[RPBE on r²SCAN geometries] reconstructed F-terminated a-Al₂O₃ surface, one impact of a neutral 25 eV H atom, vertical incidence, aimed 0.1 Å from the highest Al, line passing 0.84 Å from an F at z = +1.3 Å and 0.10 Å from an Al at z = 0 (z up from the top), slab 0 K, at the projectile's peak force (remark: not checked against measurements; one trajectory, not a mean; a learned potential made the glass): potential energy U, with U = 0 for the slab at rest and the projectile infinitely far away = 21.46 eV
[r²SCAN+rVV10 on r²SCAN geometries] fluorinated m-HfO₂(1̄11) (18.3 F/nm²), one impact of a neutral 25 eV Xe atom, vertical incidence, aimed 0.1 Å from the highest Hf, line passing 0.54 Å from an F at z = +1.8 Å and 0.10 Å from an Hf at z = 0 (z up from the top), slab 0 K, at the projectile's peak force (remark: not checked against measurements; one trajectory, not a mean): potential energy U, with U = 0 for the slab at rest and the projectile infinitely far away = 12.74 eV
[r²SCAN+rVV10 on r²SCAN geometries] clean Ru(0001), one impact of a neutral 35 eV Ar atom, impact along the surface normal, target point offset 0.1 Å from the highest Ru, initial lateral distances 0.10 Å to top Ru and 1.48 Å to subsurface Ru (2.0 Å deep), substrate temperature 0 K, at the time of maximum force on the incident particle (remark: not checked against measurements; one trajectory, not a mean): potential energy U, with U = 0 for the slab at rest and the projectile infinitely far away = 25.66 eV
[r2SCAN] bare α-quartz SiO₂(0001) with surface bonds closed into ≡Si–O–Si≡ bridges, one impact of a neutral 25 eV Ar atom, 0 K slab, normal-incidence trajectory whose line lies 1.66 Å from one O at the top and 1.59 Å from another O 0.2 Å under the top, taken at the projectile's force maximum (remark: not checked against measurements; one trajectory, not a mean): potential energy U, with U = 0 for the slab at rest and the projectile infinitely far away = 7.48 eV
[RPBE on r²SCAN geometries] initially clean Si(100)-p(2×2) buckled-dimer surface with F at a coverage of 16.9 × 10¹⁴ cm⁻², one impact of a neutral 25 eV Ar atom, θi = 0°, aimed at a spot 0.1 Å from the highest-lying Si atom, trajectory line 1.43 Å from F lying 0.7 Å above the top and 1.53 Å from F lying 0.7 Å above the top, T = 0 K, evaluated at the force maximum on the projectile (remark: not checked against measurements; one trajectory, not a mean): potential energy U, with U = 0 for the slab at rest and the projectile infinitely far away = 14.76 eV
[r2SCAN] clean Cu(111), one impact of a neutral 25 eV Kr atom, 0° incidence along the surface normal, b = 0.71 Å and b = 1.90 Å for two top-layer Cu atoms, Ts = 0 K, when the projectile feels the largest force (remark: not checked against measurements; one trajectory, not a mean): potential energy U, with U = 0 for the slab at rest and the projectile infinitely far away = 11.10 eV
[PBEsol on r²SCAN geometries] molybdenum (110) with 0.5 monolayer of adsorbed oxygen in threefold hollow sites, forming a (2×1) superstructure, one impact of a neutral 25 eV Kr atom, incident along the normal, on a line that passes 0.97 Å from Mo 0.1 Å below the top and 1.70 Å from Mo at the top, slab at 0 K, at the moment of the greatest force on the projectile (remark: not checked against measurements; one trajectory, not a mean): potential energy U, with U = 0 for the slab at rest and the projectile infinitely far away = 11.45 eV